First-principles data

With transition-state theory on r2SCAN+rVV10, we obtain for the reaction O-H* + MoO2Cl2 → O-MoO2Cl* + HCl at a full inhibitor layer of 2,2,6,6-tetramethyl-3,5-heptanedione (enol) (bound by Hthd + OH* → C11H19O2* + H2O; 1.4 per nm²) on amorphous SiO₂ with 4.1 OH/nm² (surface cell area 1.45 nm², p = 10 Pa) (remark: not checked against measurements; one patch of a glass that a learned potential made; the reference layer relaxed to a lower form; the slab has a lower form; with estimated vibrations) a 400 °C desorption rate constant of the gaseous product, as log10(k/s⁻¹) of 12.8 and a log10 of the fraction of impinging molecules that react at 400 °C of -5.8. Calculations on the reaction C4H7O2* + H2 → nPrCOOH + H* at a full inhibitor layer of butanoic acid (bound by nPrCOOH + NH2* → C4H7O2* + NH3; 4.3 per nm²) on amorphous Si₃N₄, surface groups: 4.3 NH₂/nm² + 4.3 NH/nm² (surface cell area 1.16 nm², p = 10 Pa) with transition-state theory on r2SCAN+rVV10 (remark: this method missed its lab check on layers' densities and losses; its edge-sharing tetrahedra may be unusually reactive; one patch of a glass that a learned potential made; the slab has a lower form) yield a 250 °C desorption rate constant of the gaseous product, as log10(k/s⁻¹) of 10.4 and a log10 of the fraction of impinging molecules that react at 250 °C of -20.7. Calculations on the reaction C6H5O* + H* → phenol at a full inhibitor layer of phenol (bound by phenol + OH* → C6H5O* + H2O; 3.6 per nm²) on amorphous Al₂O₃ with 7.2 OH/nm² (1.11 nm² surface unit cell) with transition-state theory on r2SCAN+rVV10 (remark: this method missed its lab check on layers' densities and losses; one patch of a glass that a learned potential made; the slab has a lower form) yield a 250 °C desorption rate constant of the gaseous product, as log10(k/s⁻¹) of 10.2. Calculations on the reaction O-H* + Ru(EtCp)2 → O-Ru(EtCp)* + EtCpH (Ru(EtCp)2 = bis(ethylcyclopentadienyl)ruthenium) at a full inhibitor layer of pyridine (bound by pyridine + H* → C5H6N*; 1.4 per nm²), less one molecule per cell, on amorphous TiO₂ with 4.1 OH/nm² (surface cell area 1.46 nm², p = 10 Pa) with transition-state theory on r2SCAN+rVV10 (remark: not checked against measurements; one patch of a glass that a learned potential made; with estimated vibrations) yield a 250 °C desorption rate constant of the gaseous product, as log10(k/s⁻¹) of 10.0 and a log10 of the fraction of impinging molecules that react at 250 °C of -13.3. With transition-state theory on r2SCAN+rVV10, we obtain for the reaction C2H5O* → C2H4O + H* at a full inhibitor layer of ethanol (bound by EtOH → C2H5O* + ½ H2; 4.7 per nm²) on clean Cu(111) surface (1.48 nm² surface unit cell) (remark: this method missed its lab check on layers' densities and losses) a 250 °C desorption rate constant of the gaseous product, as log10(k/s⁻¹) of 12.5. With transition-state theory on r2SCAN+rVV10, we obtain for the reaction O-H* + HfCl4 → O-HfCl3* + HCl at a full inhibitor layer of (dimethylamino)trimethylsilane (bound by SiMe3(NMe2) + H* → SiC3H9* + C2H7N; 3.0 per nm²), less one molecule per cell, on hydroxylated monoclinic ZrO₂(-111) facet bearing 4.5 bridging OH groups per square nanometer (surface cell area 1.33 nm², p = 10 Pa) (remark: not checked against measurements; with estimated vibrations) a 250 °C desorption rate constant of the gaseous product, as log10(k/s⁻¹) of 13.0 and a log10 of the fraction of impinging molecules that react at 250 °C of 0.0. Calculations on the reaction O-H* + HfCp2Cl2 → O-Hf(C5H5)2Cl* + HCl (HfCp2Cl2 = dichlorobis(cyclopentadienyl)hafnium) on amorphous Ta₂O₅ with 4.7 OH/nm² (surface cell area 1.27 nm², p = 10 Pa) with transition-state theory on optB88-vdW//r2SCAN+rVV10 (remark: not checked against measurements; one patch of a glass that a learned potential made; the slab has a lower form; with estimated vibrations) yield a 250 °C desorption rate constant of the gaseous product, as log10(k/s⁻¹) of 12.8. Calculations on the reaction O-H* + Hf(NMe2)4 → O-Hf(NMe2)3* + HNMe2 (Hf(NMe2)4 = tetrakis(dimethylamido)hafnium) at a full inhibitor layer of trichloro(propyl)silane (bound by Si(nPr)Cl3 + H* → SiC3H7Cl2* + HCl; 2.5 per nm²), less one molecule per cell, on amorphous HfO₂ with 6.7 OH/nm² (surface cell area 1.19 nm², p = 10 Pa) with transition-state theory on optB88-vdW//r2SCAN+rVV10 (remark: not checked against measurements; a surface atom is drawn up, over an unknown barrier; one patch of a glass that a learned potential made; with estimated vibrations) yield a 250 °C desorption rate constant of the gaseous product, as log10(k/s⁻¹) of 12.8.